Simulation summary

Task: estimate the HSE result for a-Si0.5La0.4Y0.1O1.251N0.333 (remark: a learned potential made the glass).
Answer: calculated band gap Eg including band-tail states 4.756 eV

Q: What does r²SCAN+rVV10 give for amorphous Nb43Si35Ti22 oxide (remark: a learned potential made the glass)?
A: The mass density is 3.474 g/cm^3, the E is 69.987 GPa, the mean cationic coordination number ⟨CN⟩ is 4.889, the mean nearest-neighbour bond distance is 1.838 Å and the energy of formation is -2.951 eV per atom.

Q: What does r²SCAN+rVV10 give for a-In18Ge31Te10S41 (at.%) (remark: a learned potential made the glass)?
A: The mass density is 4.54 g/cm^3.

Q: What does r²SCAN+rVV10 give for a-(In2O3)0.67(Ga2O3)0.217(SnO2)0.113 (remark: a learned potential made the glass)?
A: The cv (harmonic, 100 K) is 0.171 kJ/(kg K), the cv (harmonic, 150 K) is 0.248 kJ/(kg K), the cv (harmonic, 200 K) is 0.307 kJ/(kg K), the cv (harmonic, 250 K) is 0.351 kJ/(kg K), the cv (harmonic, 300 K) is 0.382 kJ/(kg K) and the cv (harmonic, 400 K) is 0.421 kJ/(kg K).

Task: estimate the HSE result for the point defect Re(Ti) in a-Ti33.33O66.67 (at.%) (remark: this method failed its lab check; a learned potential made the glass; the carrier often lies away from the defect).
Answer: std. dev. of the 0/-1 charge transition level (above VBM, over sites) 0.15 eV

Q: What does r²SCAN give for amorphous Si44Ge16Se26Te14 (remark: a learned potential made the glass)?
A: The dielectric constant κ (static) is 13.439.

Q: What does r²SCAN+rVV10 give for a-(HfO2)0.559(ZrO2)0.324(Y2O3)0.117 (remark: a learned potential made the glass)?
A: The average Born effective charge of Hf is 4.96 e, the average Born effective charge of O is -2.51 e, the average Born effective charge of Y is 3.93 e and the average Born effective charge of Zr is 5.04 e.

Task: estimate the r²SCAN+rVV10 result for a-(SnO2)0.76(In2O3)0.17(WO3)0.07 (remark: a learned potential made the glass).
Answer: mass density 6.77 g/cm^3